Simulation summary

crystal & symmetry & case & method & result & measured \\
\hline
T′-phase praseodymium cuprate & - & under 2.5 GPa pressure & PBE & cell length a 3.952 Å; unit-cell parameter c 11.82 Å; crystallographic density Dx 7.362 g/cm³; average nearest-neighbor distance ⟨dNN⟩ 2.179 Å; shortest center-to-vertex distance in the Pr coordination polyhedron 2.331 Å; longest Pr bond length in the first coordination shell 2.619 Å & Pr2CuO4 (tetragonal, I4/mmm) at ambient pressure: a = 3.95, c = 12.17 Å \\
BaYCu2O5 & P4/mmm & -0.75% isotropic strain within the (001) plane & r2SCAN & cell length a 3.833 Å; unit-cell parameter c 7.501 Å; crystallographic density Dx 6.529 g/cm³; average nearest-neighbor distance ⟨dNN⟩ 2.085 Å; shortest center-to-vertex distance in the Cu coordination polyhedron 1.944 Å; longest Cu bond length in the first coordination shell 2.010 Å & - \\